Q: What does DFT-r2SCAN give for Tl3Mg2SnF9 (P-3m1, No. 164)?
A: The distance to the convex hull is 49 meV/atom, the atomisation energy per atom is 4.13 eV atom⁻¹, the D_calc is 6.82 g cm⁻³ and the ΔHf (incl. SOC) is -2.701 eV atom⁻¹.

Task: estimate the DFT-r2SCAN result for Sr2Pt2GaSn3 (Cm, No. 8).
Answer: Sr 4d partial density of states at the Fermi level per eV per Sr atom 0.29, Pt 5d partial density of states at the Fermi level per eV per Pt atom 0.21, Ga 4s partial density of states at the Fermi level per eV per Ga atom 0.087, Ga 4p partial density of states at the Fermi level per eV per Ga atom 0.33, Sn 5s partial density of states at the Fermi level per eV per Sn atom 0.066 and Sn 5p partial density of states at the Fermi level per eV per Sn atom 0.34

Task: estimate the DFT-r2SCAN result for Y3ZnN (Pm-3m, No. 221).
Answer: lightness (L*) 77, CIELAB a* -4, yellowness (b*) 3 and metric chroma C*ab 5

Task: estimate the r2SCAN+rVV10 result for SrPdSb (P-6m2).
Answer: real part of the dielectric constant at a wavelength of 633 nm 5.2 and imaginary part of the relative permittivity at 633 nm 7.4

Q: What does DFT-r2SCAN give for Zr3Rh2IrAl3 (P-62m)?
A: The unscreened Drude plasma energy is 3.68 eV, the lowest principal unscreened plasma frequency is 2.79 eV, the energy of the lowest-lying plasmon is 16.73 eV, the solar energy absorption of an opaque layer is 44 %, the luminous transmittance T_lum for a 10 nm thin film is 20 % and the hyperbolic bandwidth is 0.00 eV.

Task: estimate the DFT-r2SCAN result for the 99Ru Mössbauer spectrum of TlBa2RuO6 (C2/m).
Answer: Ru isomer shift δ (vs. Ru metal) 0.00 mm/s, Mössbauer quadrupole coupling of ruthenium 0.03 mm/s, EFG Vzz (Ru) 0.34 ×10²¹ V/m² and Ru-site field-gradient asymmetry parameter 0.50

Q: What does DFT-HSE06 give for SrAg2SiSe3S (P1, No. 1)?
A: The calculated energy gap is 1.14 eV.

Q: What does DFT-r2SCAN give for RhPt2Zn4 (I4/mmm, No. 139)?
A: The hyperbolic bandwidth is 0.00 eV and the mean imaginary part of the interband dielectric function from 800 to 2500 nm is 20.